First-principles data

- LiNi6Si4 (P-6m2), (10-11) surface, no spin: r²SCAN γ_surf 1.65 J/m^2
- NiSi₂P₃ (Imm2), (031) facet, spin-restricted: r²SCAN γ_surf 0.96 J/m^2
- intermetallic Fe₄Ni (R3̄m), (0001) facet: r²SCAN γ_surf 2.52 J/m^2
- intermetallic SmZn₁₂ (I4/mmm), (001) facet: r²SCAN γ_surf 1.18 J/m^2